Simulation summary

- GaSiPN4 (#148): first-order quasi-harmonic phonons in HSE06 (with r2SCAN's k-mesh correction) largest absolute eigenvalue of the HSE06 thermal expansion tensor α_ij at 300 K 2 10⁻⁶/K
- CaLuCuZn3As4 (P3m1): r2SCAN ΔH_f -0.76 eV atom⁻¹
- TlAlSe3 (Cc): an optimally tuned hybrid (PBE-based, with a spin-orbit correction) min. direct gap minus E_g (optimally tuned hybrid DFT) 0.08 eV
- Zr8N7 (Fm-3m), (100) surface: r2SCAN surface energy per unit area 1.58 J m-2
- Zr2Ru3SiTe (#160): revTPSS mean atomic volume 17.1 Å³ per atom
- CuCo4O5 (#2): harmonic phonons (r2SCAN+U+rVV10, with PBEsol+U's Born charges) lowest optical phonon frequency at Γ from r2SCAN+U (negative if imaginary) 132 1/cm, r2SCAN+U wavenumber of the highest optical mode at Γ excluding the non-analytical term 524 1/cm, min ω_ph(q) over cell-doubling q (r2SCAN+U, < 0 if imaginary) 78 1/cm, imaginary soft-mode frequency from r2SCAN with a Hubbard U correction (most negative value, 0 if none) 0 1/cm, highest r2SCAN+U phonon frequency 557 1/cm, ⟨ω_ph⟩ (r2SCAN+U) 297 1/cm
- ZnBe4Te5 (#160): r2SCAN shear modulus 37 GPa, Young's modulus 92 GPa
- Tl4Si2Te5Se (#4): r2SCAN+rVV10 ΔH_f -0.30 eV atom⁻¹
- KHI2 (#140): r2SCANh (remark: without LO-TO splitting) top zone-centre optical mode 707 1/cm
- Sc3AlN2 (#194): r2SCAN E_p,mid/E_p,max of the three principal plasma energies 1, solar absorptivity of a planar surface 50 %, light transmittance τ_v of a layer of thickness 200 nm under daylight illumination 0.00 %, plasmonic quality factor −ε_1/ε_2 at 555 nm 0.13, reflectance at 555 nm 44 %, polarised reflectance contrast ΔR at 555 nm 10 points
- Fe2Rh3Sn (#65): r2SCAN mean atomic volume 14.4 Å³ per atom
- Cd2ZnS3 (#44): HSE06 calculated minimum direct band gap 2.37 eV
- Ti2MnNi3Sb3 (#5): r2SCAN (remark: the magnetic order is undecided) net magnetization 0.54 μB per atom
- MgV2N3 (P63/mcm): r2SCAN, with independent particles film k at 248 nm 2.01, Re(ñ) of the film at 248 nm 2.71
- Hf2TiPt3Zn3(001) surface (#63): r2SCAN surface energy per unit area 1.68 J m-2
- K4Pr2Se2S5 (P2): r2SCAN theoretical density 3.32 g/cm3, ΔE vs. competing phases 34 meV per atom
- PtSnS4 (#10): HSE06+D3 net magnetization 0.00 μB per atom
- Zr6PbTe(211) surface (#200): r2SCAN+rVV10 surface energy per unit area 1.48 J m-2
- MgIr8Al7 (#166): r2SCAN theoretical density 13.46 g/cm3, ΔE vs. competing phases -2 meV per atom, E_coh per atom 6.25 eV atom⁻¹, N(E_F) 0.10 per eV per atom
- Sc3Ni2AuSnSb2(01-12) surface (#156), without spin polarization: r2SCAN (remark: may be polar) surface energy per unit area 1.39 J m-2
- Li2Zn3GeP4 (#121), bands: hse06, direction: fastest, kelvin: 300, field: 100, length: 50: ensemble Monte Carlo (on r2SCAN's valleys corrected by HSE06) peak electron drift velocity 1.15 10⁷ cm/s, field required for 90% of maximum electron velocity 30 kV/cm, drop in electron drift velocity from its peak to its value at twice the peak field 17 %, electron drift velocity at 100 kV/cm 0.94 10⁷ cm/s, average electron energy at 100 kV/cm 0.228 eV, average electron transit velocity for the first 50 nm traveled in a 100 kV/cm field 1.30 10⁷ cm/s
- Mg2AsI6Br (P-3): r2SCAN with independent particles and HSE06's gap constringence 13.4, polarization anisotropy of the absorption onset 0.10 eV, IPA optical dielectric constant 3.73, photovoltaic efficiency limit for an absorber thickness of 500 nm 1.7 %, absorption coefficient at 589 nm 0.00 per μm
- Ag3SnGe4P6 (#42): r2SCAN mean atomic volume 20.4 Å³ per atom
- LuCuO2 (#166): r2SCAN, with a core hole average O 1s binding energy (core-hole method) 529.60 eV, ΔE_B of O 1s (max − min over sites) 0.00 eV